hydroxylated MgO(111) at a bridging OH density of 13.1 nm⁻², reaction OH* + EtSH → SEt* + H2O (surface group's replacement), in-plane supercell area 0.91 nm²; RPBE//r2SCAN+rVV10 (remark: not checked against measurements); adsorption energy before reaction (negative if bound): 0.21 eV
F-terminated wurtzite ZnO(10-10) with 11.9 F/nm², ligand transfer F* + Zn(C2H5)2 → C2H5* + ZnF(C2H5), which hands C2H5 to a top Zn atom (originally bonded to 4 F and 1 O), 1.34 nm² slab cell; HSE06-D3(BJ)//r2SCAN+rVV10 (remark: not checked against measurements; its electronic state is in doubt; the surface is metastable, as it has a lower form); adsorption energy before reaction (negative if bound): -0.61 eV
Cl-terminated Si(001)-(2×1) under +1.5% in-plane strain, reaction SiCl2(g) + Cl* → SiCl3* (insertion in a surface bond) at a surface Si atom, in-plane supercell area 2.44 nm²; HSE06-D3(BJ)//r2SCAN+rVV10 (remark: not checked against measurements); adsorption energy before reaction (negative if bound): -0.36 eV; reaction energy (from the separated reactants to the product): -1.84 eV
OH-covered amorphous SiO2 (4.1 nm⁻²), etch step (*O)2Si(OH)2 + HF(g) → (*O)SiF(OH)2 + *OH (HF breaking the Si-O back bond, with a neighbouring group of the surface as the proton's relay), initial d(Si–O) = 1.60, 1.63, 1.64, 1.64 Å at one Si site, 1.45 nm² supercell; RPBE//r2SCAN+rVV10 (remark: not checked against measurements; one patch of a glass that a learned potential made; one site of one small amorphous model; the surface is metastable, as it has a lower form); adsorption energy before reaction (negative if bound): -0.19 eV; reaction energy (from the separated reactants to the product): -0.19 eV; reaction energy (from the separated reactants to the product, at the best site found): -0.78 eV
unpassivated Cu2O(111) surface, ligand transfer O* + SF4 → O-SF3* + F*, which hands F to a top Cu atom (originally bonded to 1 O), 1.24 nm² slab cell; RPBE//r2SCAN+rVV10 (remark: not checked against measurements); adsorption energy before reaction (negative if bound): -0.17 eV; reaction energy (from the separated reactants to the product, at the best site found): -0.08 eV
bare monoclinic ZrO2(-111), ligand transfer O* + SOCl2 → O-SOCl* + Cl*, which hands Cl to a top Zr atom (originally bonded to 6 O), 1.33 nm² cell; HSE06-D3(BJ)//r2SCAN+rVV10 (remark: not checked against measurements); adsorption energy before reaction (negative if bound): -1.31 eV
defective α-AlF3(01-12) surface with one AlF3 added as an ad-unit, ligand transfer F* + AlH(CH3)2 → H* + AlF(CH3)2, which hands H to the added Al atom (originally bonded to 5 F), 1.92 nm² slab cell; HSE06-D3(BJ)//r2SCAN+rVV10 (remark: not checked against measurements); adsorption energy before reaction (negative if bound): -2.42 eV; reaction energy (from the separated reactants to the separated products): -0.22 eV
β-Si3N4 (0001) slab with 6.0 surface NH2 and 6.0 surface NH per square nanometer, etch step (*N)2Si(OH)2 + H2O(g) → (*N)Si(OH)3 + *NH (H2O breaking the Si-N back bond; once the site has reacted with 1 H2O; the site also has a dative bond to *NH2), 1.50 nm² slab cell; RPBE//r2SCAN+rVV10 (remark: not checked against measurements); adsorption energy before reaction (negative if bound): -0.25 eV
hydrogen-terminated germanium (110) with one Ge-H bond per top-layer atom, etch step (*Ge)(*GeH)2GeH + HBr(g) → (*Ge)(*GeH)GeHBr + *GeH2 (HBr breaking the Ge-Ge chain bond), A_cell = 1.36 nm²; HSE06-D3(BJ)//r2SCAN+rVV10 with a ωB97M-V cluster correction (remark: not checked against measurements); adsorption energy before reaction (negative if bound): -0.16 eV; reaction energy (from the separated reactants to the product): 0.18 eV
amorphous HfF4, ligand transfer F* + Si(CH3)4 → CH3* + SiF(CH3)3, which hands CH3 to a top Hf atom (originally bonded to 6 F), 1.39 nm² slab cell; RPBE//r2SCAN+rVV10 (remark: not checked against measurements; one site of one small amorphous model); adsorption energy before reaction (negative if bound): 0.34 eV; reaction energy (from the separated reactants to the separated products): 0.82 eV; reaction energy (from the separated reactants to the adsorbed products, before desorption): 0.95 eV; desorption energy of the gaseous product: -0.13 eV
clean Si(001)-(2×1), reaction SiH3CH3(g) → SiH2CH3* + H* (dissociative adsorption) at neighbouring atoms of two dimers in one row (bare Ge and bare Ge), in-plane supercell area 2.36 nm²; rev-vdW-DF2//r2SCAN+rVV10 (remark: not checked against measurements); adsorption energy before reaction (negative if bound): -0.44 eV
chlorinated rutile TiO2(110), with 2.6 terminal Cl and 2.6 bridging Cl per nm², etch step *TiCl + HCl(g) → *TiCl-Cl + H (on 1 O) (HCl splitting its H-Cl bond), 1.15 nm² cell; ωB97M-V//r2SCAN+rVV10 (remark: not checked against measurements; includes the strain of a crowded layer; sensitive to the slab's thickness); adsorption energy before reaction (negative if bound): -0.57 eV
fully strained Si0.75Ge0.25(001)-(2×1) on the Si lattice, H-covered, in-plane strain −1.0%, reaction Ge2H6(g) + H* → GeH3* + GeH4(g) (exchange with a surface group; the molecule's Ge atom gives one of its own H atoms to the leaving group, and takes the surface's) at a surface Si atom, in-plane supercell area 2.36 nm²; rev-vdW-DF2//r2SCAN+rVV10 (remark: not checked against measurements; one random arrangement of the alloy); adsorption energy before reaction (negative if bound): -0.34 eV; reaction energy (from the separated reactants to the separated products): -0.16 eV; reaction energy (from the separated reactants to the adsorbed products, before desorption): -0.31 eV; desorption energy of the gaseous product: 0.15 eV
pristine amorphous HfO2 surface, etch step *HfF + HF(g) → *HfF-F + H (on 1 O) (HF splitting its H-F bond; once the site has reacted with 1 HF), 1.19 nm² slab cell; RPBE//r2SCAN+rVV10 (remark: not checked against measurements; one patch of a glass that a learned potential made); adsorption energy before reaction (negative if bound): -0.17 eV; reaction energy (from the separated reactants to the product): 0.28 eV
H-precovered Si(001)-(2×1), reaction site excepted, with one C atom as the nearest non-bonded top-layer neighbour of like type, reaction SiHCl3(g) → SiHCl2* + Cl* (dissociative adsorption) at the two atoms of one dimer (bare Si and bare Si), in-plane supercell area 2.36 nm²; RPBE//r2SCAN+rVV10 (remark: not checked against measurements); adsorption energy before reaction (negative if bound): 0.27 eV; reaction energy (from the separated reactants to the product): -1.59 eV
bare α-MoO3(010), ligand transfer O* + NbCl5 → O-NbCl4* + Cl*, which hands Cl to a top Mo atom (originally bonded to 6 O), 1.29 nm² cell; r2SCAN+rVV10 (remark: not checked against measurements; the slab may be too thin); adsorption energy before reaction (negative if bound): -0.82 eV; reaction energy (from the separated reactants to the product): 0.44 eV